Simulation summary

* zinc blende InAs, -2% biaxial strain in the (001) plane: PBE+D3(BJ) strain energy per atom 5.101 meV/atom, average in-plane stress (σ_xx + σ_yy)/2 (tensile > 0) -1.477 GPa
* Zr3Hf3N4O6 (space group Cm), +2% uniaxial strain along [010]: r2SCAN meta-GGA calculated bandgap 3.27 eV
* RbK3SeTe4 (space group Ima2): DFT (PBE) average volume per atom 43.4 Å³ per atom
* Pt (space group Fm-3m): WC bulk elastic modulus 276 GPa [lab value: bulk modulus 273 GPa (300 K, isothermal, Vinet equation-of-state fit to shock and static data)]
* fluorite TiO2: DFT (PBEsol) CBM effective mass 0.68 m₀ [lab value: TiO2 (anatase, I41/amd): electron mass 1 m_e (approximate)]
* Hg2SO4 (space group P2/c): rev-vdW-DF2 CBM effective mass 0.37 m₀
* HfZrGe2O8 (space group P2): DFT (PBE) (remark: doubtful) hole effective mass m_h* harmonically averaged over directions 2.551 m₀
* B1 MgO, +2.4% biaxial strain in the (001) plane, other dimensions held: rigid-ion Morse (force field) strain energy per atom 12.38 meV/atom, average in-plane stress (σ_xx + σ_yy)/2 (tensile > 0) 8.049 GPa
* SnReS2Se2 (space group Cm): rVV10 density ρ 6.217 g/cm^3, mean distance to the closest neighbouring atom 2.489 angstrom, a 12.97 angstrom, lattice parameter b 3.688 angstrom, c-axis lattice parameter 6.811 angstrom, conventional unit-cell parameter β 120.2 deg
* CsCaH3 (space group Pm-3m), +1% biaxial strain in the (111) plane: GW (G0W0@PBE) calculated direct band gap 5.351 eV
* Cu2WS2Se2 (space group P2), +1.5% uniaxial strain along [010]: GLLB-SC calculated direct band gap 2.166 eV
* AlCuAgPt (space group Pmmm), +1.6% uniaxial strain along [010], other dimensions held: optB88-vdW density of electronic states g(E) within roughly 0.2 eV on either side of the Fermi level 0.371 states/eV per atom, average electron speed at the Fermi level 7.318 10⁵ m/s, strain energy per atom 2.264 meV/atom, uniaxial tensile stress (negative in compression) 3.149 GPa